First-principles data

With LAK on r2SCAN geometries, we obtain for an H atom (neighbours In at 1.80 Å (which has 4 O), In at 2.00 Å (6 O); nearest O at 2.35 and 2.35 Å) at interstitial H (charge -1; as H on metal; nearest metals In at 1.8 Å, In at 2.0 Å, Ga at 2.8 Å, In at 3.0 Å and Ga at 3.1 Å) in amorphous In-Ga oxide (In:Ga = 3:1) (remark: such values missed their lab check, which had only other elements; a learned potential made the glass; usually not the lowest form at this charge) a nuclear quadrupole coupling constant C_Q of ²H of 0.078 MHz and an EFG tensor asymmetry of 0.04.
Calculations on an H atom (neighbours Ga at 1.55 Å (which has 3 O), Zn at 1.97 Å (4 O); nearest O at 2.44 and 2.79 Å) at an O vacancy holding one H (charge -1; as H on metal; the missing O was bonded to 2 Ga and 1 Zn; nearest metals Ga at 1.6 Å, Zn at 2.0 Å, In at 3.0 Å, Zn at 3.2 Å and Zn at 3.4 Å) in amorphous In-Ga-Zn oxide (In:Ga:Zn = 1:1:2) with LAK on r2SCAN geometries (remark: such values missed their lab check, which had only other elements; a learned potential made the glass; it may ionize in a larger cell; metals trap two of the electrons, and in HSE06 such forms are almost never as stable as charge +1; includes a lasting rearrangement of the glass) yield a nuclear quadrupole coupling constant C_Q of ²H of 0.083 MHz and an EFG tensor asymmetry of 0.10.
With LAK on r2SCAN geometries, we obtain for an H atom (of a hydroxyl; nearest O at 0.996 and 1.62 Å; its O has In at 2.09 Å (which has 5 O), In at 2.14 Å (6 O), In at 2.52 Å (7 O)) at interstitial H (charge +1; as a hydroxyl; nearest metals Zn at 2.5 Å, In at 2.6 Å, In at 2.6 Å, In at 2.7 Å and Ga at 2.9 Å) in a-InGaZnO₄ at a low density of 5.53 g/cm³ (remark: such values missed their lab check, which had only other elements; a learned potential made the glass) a nuclear quadrupole coupling constant C_Q of ²H of 0.196 MHz and an EFG tensor asymmetry of 0.03.
Calculations on an H atom (neighbours Ga at 1.55 Å (which has 4 O); nearest O at 2.36 and 2.46 Å) at interstitial H (charge -1; as H on metal; nearest metals Ga at 1.6 Å, Ga at 2.4 Å, Ga at 2.9 Å, Ga at 3.0 Å and Zn at 3.1 Å) in a-GaZnO (Ga:Zn = 5:1) with LAK on r2SCAN geometries (remark: such values missed their lab check, which had only other elements; a learned potential made the glass; usually not the lowest form at this charge) yield a nuclear quadrupole coupling constant C_Q of ²H of 0.083 MHz and an EFG tensor asymmetry of 0.12.